DFT results

Sn₄Hg₄S₂Te₅Se (No. 10) | PET-OMat-S (machine-learned potential) | min. optical phonon freq. at Γ (imag. as negative) -56.74 cm^-1
2H-cadmium(II) iodide | rev-vdW-DF2 | min. optical phonon freq. at Γ (imag. as negative) 55.91 cm^-1
Sc₃LaO₆ (No. 44) | SevenNet-0+D3(BJ) (machine-learned potential) | min. optical phonon freq. at Γ (imag. as negative) -31.54 cm^-1
Co₃AgNb₂ (No. 166) | MACE-MPA-0 (machine-learned potential) | min. optical phonon freq. at Γ (imag. as negative) -35.92 cm^-1
In₂KCsO₂ (No. 8) | MACE-MPA-0 (machine-learned potential) | min. optical phonon freq. at Γ (imag. as negative) 42.91 cm^-1
Cd₂Ni₃Cu₃ (No. 47) | MACE-MPA-0 (machine-learned potential) | min. optical phonon freq. at Γ (imag. as negative) 94.36 cm^-1
PdSr₃Na (No. 107) | PBEsol | min. optical phonon freq. at Γ (imag. as negative) 57.60 cm^-1
W₂La₂C₃ (No. 12) | PET-OMat-S (machine-learned potential) | min. optical phonon freq. at Γ (imag. as negative) 97.13 cm^-1
PtNi₄Co₃ (No. 10) | EAM (force field) | min. optical phonon freq. at Γ (imag. as negative) 104.2 cm^-1
Al₂Co (No. 225) | LDA | min. optical phonon freq. at Γ (imag. as negative) 287.6 cm^-1
C₂₆H₁₀N₄ (No. 2), at 2 GPa | PET-OMat-S+D3(BJ) (machine-learned potential) | min. optical phonon freq. at Γ (imag. as negative) 63.00 cm^-1
SnPbFe₂Mn₄ (No. 115) | SevenNet-l3i5 (machine-learned potential) (remark: not the ground state; doubtful: it relaxed to a cell whose proportions differ from the given one's by over 8%) | min. optical phonon freq. at Γ (imag. as negative) 78.46 cm^-1
Pt4Pd4Ga (I4/mmm) | PBEsol | min. optical phonon freq. at Γ (imag. as negative) 100.3 cm^-1
Ca₂CdSbBi (No. 36) | MACE-MPA-0 (machine-learned potential) | min. optical phonon freq. at Γ (imag. as negative) 37.53 cm^-1
Nb4W2CoAg (R-3m) | MACE-MPA-0 (machine-learned potential) | min. optical phonon freq. at Γ (imag. as negative) 89.10 cm^-1
Hg3Be2Se4Te (Imm2) | PET-OMAD-S (machine-learned potential) | min. optical phonon freq. at Γ (imag. as negative) 14.71 cm^-1
Al₂Cu₃Pt₂ (No. 160) | EAM (force field) (remark: doubtful: it relaxed to a cell whose proportions differ from the given one's by over 8%) | min. optical phonon freq. at Γ (imag. as negative) 35.37 cm^-1
ZnIr₂Co (No. 99) | r²SCAN (remark: doubtful) | min. optical phonon freq. at Γ (imag. as negative) 116.6 cm^-1
ScHfN (P-6m2) | PET-MAD-S 1.6 (machine-learned potential) | min. optical phonon freq. at Γ (imag. as negative) 61.22 cm^-1
GaIn₂Mg₃Sr₃ (No. 189) | PBEsol | min. optical phonon freq. at Γ (imag. as negative) 62.11 cm^-1
Be₃MgSeTe₃ (No. 160) | PBEsol | min. optical phonon freq. at Γ (imag. as negative) 41.60 cm^-1
Ti3MoIn2 (Cmmm) | PBEsol | min. optical phonon freq. at Γ (imag. as negative) 71.99 cm^-1
CsScMnI6 (P312) | PET-OMat-S (machine-learned potential) | min. optical phonon freq. at Γ (imag. as negative) 29.60 cm^-1
calcium nitride chloride (No. 166) | vdW-DF2 | min. optical phonon freq. at Γ (imag. as negative) 122.0 cm^-1